Computed values

Within HISS, the (100) surface of TaPd3 [Pmmn] (9.1 Å film) is found to have a density of electronic states g(E) within roughly 0.2 eV on either side of the Fermi level of 0.524 states/eV per atom.
a (101)-oriented tetragonal Cu1 Ir4 surface [I4/m, No. 87] (t_film = 6.4 Å) was studied in vdW-DF-cx, where its density of electronic states g(E) within roughly 0.2 eV on either side of the Fermi level equals 1.183 states/eV per atom.
Within WC, a (110)-oriented orthorhombic nickel monosilicide surface [Pmmn, No. 59] (t_film = 8.8 Å) is found to have a density of electronic states g(E) within roughly 0.2 eV on either side of the Fermi level of 0.245 states/eV per atom.
a (001)-oriented monoclinic Au1 Cu8 Ni2 surface [C2/m, No. 12] (t_film = 5.5 Å) was studied in HSE06 hybrid DFT, where its density of electronic states g(E) within roughly 0.2 eV on either side of the Fermi level equals 0.294 states/eV per atom.
Within rVV10, a free-standing 2D crystal of monoclinic Re1 S4 Se2 W2 [Cm, No. 8] (2 layers thick) is found to have a density of electronic states g(E) within roughly 0.2 eV on either side of the Fermi level of 0.564 states/eV per atom.
Within GGA-PBEsol, a (11-20)-oriented rhombohedral Ca2 La1 N2 surface [R-3m, No. 166] (t_film = 7.4 Å) is found to have a density of electronic states g(E) within roughly 0.2 eV on either side of the Fermi level of 0.207 states/eV per atom.
a (100)-oriented tetragonal Au2 Ba1 Ga2 surface [I4/mmm, No. 139] (t_film = 6.8 Å) was studied in GGA-PBEsol, where its density of electronic states g(E) within roughly 0.2 eV on either side of the Fermi level equals 0.557 states/eV per atom.
a (11-20)-oriented trigonal As2 La3 S1 surface [P-3m1, No. 164] (t_film = 12.8 Å) was studied in r2SCAN meta-GGA (remark: doubtful), where its density of electronic states g(E) within roughly 0.2 eV on either side of the Fermi level equals 0.428 states/eV per atom.
The (110) surface of Co5InAl4 [P4/mmm] (6.0 Å film) was studied in r2SCAN meta-GGA, where its density of electronic states g(E) within roughly 0.2 eV on either side of the Fermi level equals 0.820 states/eV per atom.
Within r2SCAN+rVV10, a (001)-oriented tetragonal Ba1 Cr1 S2 surface [P4/nmm, No. 129] (t_film = 9.0 Å) is found to have a density of electronic states g(E) within roughly 0.2 eV on either side of the Fermi level of 0.119 states/eV per atom, a spin polarization ratio near the Fermi energy of 99.78 % and a largest local spin magnetic moment μ_spin of 3.432 Bohr magnetons.
The (111) surface of Ag3ZnIn8 [Pm-3m] (7.5 Å film) was studied in HSE06 hybrid DFT (remark: doubtful), where its density of electronic states g(E) within roughly 0.2 eV on either side of the Fermi level equals 0.340 states/eV per atom.
A thin film exposing the (110) face of Au1 Cu1 In1 Y1 (about 10 Å thick, with platinum in place of the outermost gold) was studied in rev-vdW-DF2 (remark: doubtful), where its density of electronic states g(E) within roughly 0.2 eV on either side of the Fermi level equals 0.609 states/eV per atom.
Within GGA-PBEsol, a (11-20)-oriented hexagonal Bi1 Cu1 Sr1 surface [P-6m2, No. 187] (t_film = 18.2 Å) is found to have a density of electronic states g(E) within roughly 0.2 eV on either side of the Fermi level of 0.249 states/eV per atom.
a (100)-oriented tetragonal ordered W0.75Mo0.25 surface [I4/mmm, No. 139] (t_film = 4.5 Å) was studied in HSE06 hybrid DFT (remark: doubtful), where its density of electronic states g(E) within roughly 0.2 eV on either side of the Fermi level equals 0.650 states/eV per atom.
a (11-20)-oriented trigonal Ag1 Co3 Ir2 surface [P3m1, No. 156] (t_film = 8.0 Å) was studied in r2SCAN meta-GGA, where its density of electronic states g(E) within roughly 0.2 eV on either side of the Fermi level equals 0.699 states/eV per atom, its spin polarization ratio near the Fermi energy equals -42.32 % and its largest local spin magnetic moment μ_spin equals 2.216 Bohr magnetons.
Within r2SCAN meta-GGA, a (100)-oriented orthorhombic N1 Ti1 Zr2 surface [Immm, No. 71] (t_film = 9.9 Å) is found to have a density of electronic states g(E) within roughly 0.2 eV on either side of the Fermi level of 0.827 states/eV per atom.